formula, space group, case, theory, average nearest-neighbour interatomic distance [Å], distance between the outermost atomic planes [Å], lattice constant a [Å], b lattice parameter [Å]
monoclinic LiAuI₄, P2₁/c, "two-dimensional (2D) nanosheet, 1-layer-thick film", PBE+D3(BJ), 2.697, 3.653, 4.267, 7.040